- Cs3Ag3P2 [R-3m, No. 166], cadmium incorporated on the silver sublattice (Cd_Ag), 1-in-12 replacement: r2SCAN lattice constant a 6.406 Å, lattice constant c 21.73 Å, mean distance from the doped site to its 2 nearest neighbours 2.460 Å, change in volume per atom 0.189 %
- Ti2Ni2Zn3 [R-3m, No. 166], platinum incorporated on the nickel sublattice (Pt_Ni), 1-in-8 replacement: r2SCAN lattice constant a 4.252 Å, lattice constant c 18.83 Å, mean distance from the doped site to its 11 nearest neighbours 2.683 Å, change in volume per atom 2.087 %
- Ga2Al4P5As [Cm, No. 8], tin incorporated on the aluminum sublattice (Sn_Al) (site 3 of 4), 1-in-12 replacement: r2SCAN lattice constant a 12.95 Å, lattice constant b 3.904 Å, lattice constant c 11.01 Å, mean distance from the doped site to its 4 nearest neighbours 2.540 Å, change in volume per atom 1.074 %
- AgAlO2 [Pna21], Ni substituting for Al, 1 in 8: r2SCAN lattice constant a 5.408 Å, lattice constant b 6.981 Å, lattice constant c 5.427 Å, mean distance from the doped site to its 4 nearest neighbours 1.848 Å, change in volume per atom 0.612 %
- A15 Cr3Rh [Pm-3n, No. 223], yttrium incorporated on the rhodium sublattice (Y_Rh), x_Y = 25%: r2SCAN lattice constant a 4.700 Å, mean distance from the doped site to its 12 nearest neighbours 2.800 Å, change in volume per atom 7.138 %
- ScCo2ZnGe2 [P-3m1]: r2SCAN lattice constant a 3.971 Å, lattice constant c 6.278 Å
- Pt2Ge [P31m, No. 157], bismuth incorporated on the germanium sublattice (Bi_Ge) (site 1 of 2), 1-in-18 replacement: PBEsol lattice constant a 6.839 Å, lattice constant c 3.436 Å, mean distance from the doped site to its 9 nearest neighbours 2.757 Å, change in volume per atom 1.698 %
- BaIr2 [P4332, No. 212], silicon incorporated on the iridium sublattice (Si_Ir), 1-in-16 replacement: r2SCAN lattice constant a 6.733 Å, mean distance from the doped site to its 3 nearest neighbours 2.344 Å, change in volume per atom -0.522 %